{"compound": "monoclinic (P21/c) HfO2 with Cd on 3.12% of the cation sites and compensating vacancies on 1.56% of the O sites", "system": "stress-free, one quasi-random Hf31CdO63 cell", "method": "HSE06", "remark": "not checked against measurements", "average ion-clamped dielectric constant ε∞": 4.23}